First-principles data

According to HSE06, the (110) surface of Pd2InGa (space group P4/mmm) (6.5 Å film) has a work function of 4.61 eV.

According to PBEsol, AlB2-type ScZn$_{2}$(11$\bar{2}$0) (4.3 Å thick film) has a work function of 3.97 eV.

At the PBEsol level, the (110) surface of Ca4ZnAl (space group P4/mmm) (5.2 Å film) shows a work function of 2.85 eV.

At the PBEsol level, Al2 Ga2 P1 Sb3(010) (space group Cm, no. 8) (6.3 Å thick film) (remark: doubtful) shows a work function of 4.95 eV.

According to PBEsol, Ag2 Au2 La1(100) (space group I4/mmm, no. 139) (8.0 Å thick film) has a work function of 3.66 eV.

At the LDA level, Ag8 Cu1(0001) (space group P$\bar{3}$1m, no. 162) (6.9 Å thick film) (remark: doubtful) shows a work function of 4.96 eV.

At the HSE06 level, Au2 Ca1 Mg1(110) (space group P4/mmm, no. 123) (9.7 Å thick film) shows a work function of 3.24 eV.

According to HSE06, Bi2 Pd4 Sr1(100) (space group P4$_{2}$/mnm, no. 136) (12.3 Å thick film) has a work function of 3.40 eV.

At the TASK level, the (100) surface of YBiSe (space group P4/nmm) (10.6 Å film) shows a work function of 4.36 eV.

According to PBEsol, Ni6 Pt5 V1(001) (space group Immm, no. 71) (5.6 Å thick film) has a work function of 5.30 eV.

At the r2SCAN+SOC level, the (110) surface of BaAg2Sb2 (space group P4/nmm) (7.2 Å film) shows a work function of 4.07 eV.

According to MVS, As2 Ba1 Cr1 Cu1(100) (space group I$\bar{4}$m2, no. 119) (6.1 Å thick film) (remark: doubtful: the cells may differ in a second way, such as a distortion that only some of them made, so their differences needn't come from the stated change) has a work function of 3.33 eV.

At the HSE06 level, Co2 Ru3(10$\bar{1}$0) (space group P$\bar{3}$m1, no. 164) (6.8 Å thick film) (remark: doubtful) shows a work function of 4.61 eV.

According to LDA, Ca1 Cu4 Mg2(100) (space group I4/mmm, no. 139) (16.4 Å thick film) has a work function of 4.35 eV.

According to r2SCAN, Mo1 Ta1 V1(100) (space group P4/nmm, no. 129) (6.2 Å thick film) has a work function of 3.84 eV.

At the r2SCAN+rVV10 level, Cs1 Mo3 S3(10$\bar{1}$0) (space group P6$_{3}$/m, no. 176) (8.0 Å thick film) shows a work function of 2.74 eV.

According to vdW-DF2, the (10-11) surface of Pd2Ni3 (space group R-3m) (4.5 Å film) has a work function of 5.34 eV.

According to PBEsol, Cu4 Hf1 Zn4(100) (space group I4/mmm, no. 139) (12.6 Å thick film) has a work function of 4.76 eV.

At the r2SCAN level, a (110) film of MgTiZn2 (about 9 Å thick, with Cd for the outermost Mg) shows a work function of 4.67 eV.

At the HSE06+D3(BJ) level, a sheet of ZrTe3 (space group P21/m) (1 layer) (remark: doubtful) shows a work function of 4.98 eV.

At the HSE06 level, C2 P1 Sn1 Ta4(11$\bar{2}$0) (space group P$\bar{6}$m2, no. 187) (6.5 Å thick film) shows a work function of 4.26 eV.

At the HSE06 level, Ir2 Rh3(010) (space group P2$_{1}$/m, no. 11) (7.6 Å thick film) shows a work function of 5.44 eV.

According to PBEsol, Sn1 Y2 Zn1(001) (space group P2$_{1}$/m, no. 11) (7.9 Å thick film) has a work function of 2.82 eV.

At the r2SCAN level, La2 Mg1(100) (space group Cmcm, no. 63) (5.7 Å thick film) shows a work function of 2.90 eV.